Simulation summary

compound; space group; method; average volume per atom [Å^3/atom]
CsYTe2; R3m, #160; SCAN; 39.8